First-principles data

BaSrLa2Au4Sn4 (space group C2/m, no. 12) by GGA-PBEsol (remark: doubtful: the cell and its end members may not have kept one structure) -> excess enthalpy over a mechanical mixture of P-3m1 BaLaAu2Sn2 and P-3m1 SrLaAu2Sn2 3.989 meV/atom